When 80%-Al AlGaN with Si doping of 10^19.5/cm³ at a growth temperature of 900 °C and a relative chemical potential Δμ(N) of −0.75 eV is calculated with VASP (PBEsol, Makov-Payne), the log₁₀(n/cm⁻³) is 18.43 and the donor chemical potential relative to saturation is 0.371 eV. When 10^19.1 cm⁻³ Si in AlGaN with 81% Al, grown at 1050 °C and Δμ(N) = −0.3 eV is calculated with our DFT code (r²SCAN, Freysoldt), the log₁₀(n/cm⁻³) is 16.51 and the donor chemical potential relative to saturation is 0.362 eV.